Calculated properties

- TS2 of HO2⁻-mediated oxidation of the Si-Si bond in the Si(SiH3)(OH)2-SiH3 cluster (silicon model) in aqueous solution, 6 further explicit waters, etchant at 1 mol/L, multistep oxidation; at this point: Si-O forms, Si-Si breaks, O-O breaks and H transfer: ωB97M-V/SMD//B3LYP-D4 Wiberg bond order between the central Si and the leaving Si 0.68, IAO-derived charge of the silicon center 1.25 e, q_IAO(leaving Si) 0.29 e